Crystal, Case, Theory, Remark, Result
"hydroxylated monoclinic HfO2(-111), with 2.3 terminal OH and 2.3 bridging OH per nm²", "band of the bend of OH bonded to two Hf (the highest in wavenumber of 3 such; one mode per cell) at the reacting site before the step O-HfCl3* + H2O → O-HfCl2(OH)* + HCl (earlier: HfCl4 binds at O-H and loses Cl as HCl), 1.3 nm² cell", PBEsol, not checked against measurements, "infrared intensity I⊥ (per cell, field perpendicular to the surface plane) 67 km/mol"
otherwise H-covered Si(001)-2×1, "band of the Ge-H stretch of GeH bonded to Cl and two Si (one mode per cell) at the reacting site before the step Cl* + H* → HCl(g) (with one atom from each of two neighbouring top atoms that aren't dimerised (GeH-Cl and GeH-H); each site atom also has an outer H), 2.4 nm² cell", PBEsol, not checked against measurements, "infrared intensity I⊥ (per cell, field perpendicular to the surface plane) 0.3 km/mol"
"hydroxylated α-cristobalite SiO2(101) (single silanols, 4.9 OH/nm²)", "band of the Si-O stretch of OH bonded to Hf and Si (mixed with the motion of the slab's own bonds; one mode per cell) at the reacting site after the step Hf-O-H* + SiCl4 → Hf-O-SiCl3* + HCl (earlier: HfCl4 binds at O-H and loses Cl as HCl, then H2O replaces the grafted group's Cl with OH, releasing HCl (three times)), 1.6 nm² cell", PBEsol, "not checked against measurements; a dipole slope is far from the other methods'; the product may have lower forms; rough, from few k-points", "absolute IR intensity A per cell (E ∥ surface, both directions summed) 250 km/mol"
"NH2/H-terminated AlN(10-10) (one NH2 on each surface Al, one H on each surface N)", "band of the symmetric N-H stretch of hydrogen-bonded NH2 bonded to Al (one mode per cell) at the reacting site after the step N-H* + Hf(NMe2)4 → N-Hf(NMe2)3* + HNMe2, 0.9 nm² cell", rev-vdW-DF2, not checked against measurements; the product may have lower forms, "infrared intensity I⊥ (per cell, field perpendicular to the surface plane) 1.9 km/mol"
bare Cu(111), "band of the in-plane vibration of H bonded to three Cu (the lower in wavenumber of 2 such; one mode per cell) at the reacting site after the step aniline → NHPh* + H* (aniline dissociates at a bond to H), 0.9 nm² cell", PBEsol, not checked against measurements; the product may have lower forms, "infrared intensity I⊥ (per cell, field perpendicular to the surface plane) 0.1 km/mol"
β-Si3N4(0001) with NH2 and NH coverages of 6.0 and 6.0 nm⁻², "band of the symmetric N-H stretch of weakly hydrogen-bonded NH2 bonded to Si (2 modes per cell) at the reacting site before the step N-H* + SiMe2(NMe2)2 → N-SiMe2(NMe2)* + HNMe2, 1.5 nm² cell", r2SCAN+rVV10, not checked against measurements, "infrared intensity I⊥ (per cell, field perpendicular to the surface plane) 0.0 km/mol"
"H-covered Ge(001)-2×1, with its top layer of Si", "band of the twist of SiH2 bonded to two Ge (2 modes per cell) at the reacting site before the step H* + H* → H2(g) (with both atoms from the first of two neighbouring top atoms that aren't dimerised (SiH-H and SiH-H); each site atom also has an outer H), 2.6 nm² cell", r2SCAN+rVV10, "not checked against measurements; this method's intensities are noisy on Si and Ge, and weak ones by twofold or more", "infrared intensity I⊥ (per cell, field perpendicular to the surface plane) 0.0 km/mol"
hydroxylated α-Al2O3(0001) (15.3 bridging OH/nm²), "band of the bend of OH bonded to two Al (3 modes per cell) at the reacting site after the step O-H* + SiCl4 → O-SiCl3* + HCl, 1.4 nm² cell", rev-vdW-DF2, "not checked against measurements; the product may have lower forms; less sure, as it couples to atoms that were held", "infrared intensity I⊥ (per cell, field perpendicular to the surface plane) 36 km/mol"
GaN(0001) with 0.75 ML OH and 0.25 ML H2O on the top-layer Ga atoms, "band of the Ga-O stretch of OH2 bonded to Ga (mixed with the torsion of OH bonded to Ga; 3 modes per cell), 1.0 nm² cell", r2SCAN+rVV10, not checked against measurements; the slab has an unscreened polarization field, "infrared intensity I⊥ (per cell, field perpendicular to the surface plane) 14 km/mol"